Calculated properties

crystal; case; method; remark; result
•N≡Ga3 dangling bond with the N replaced by O, near the interface of Si3N4 on polar-face GaN; in the GaN, 1.0 Å away from interface 2 with Si3N4, nitrogen face (000-1); HISS; "one site in one model; the defect moves or rebonds away from this site; not checked against measurements"; reaction energy for passivation exchanging atoms with gas-phase O2 and N2, Fermi level at mid-gap of GaN, exothermic negative -3.72 eV
N dangling bond (backed by two Si) with O in place of the N near the interface of nitrided SiO2 on Si(110); 0.2 angstroms inside the silicon from interface 2; HISS; "one site in one model; the defect moves or rebonds away from this site; not checked against measurements"; reaction energy for passivation exchanging atoms with gas-phase O2 and N2, Fermi level at mid-gap of Si, exothermic negative -3.73 eV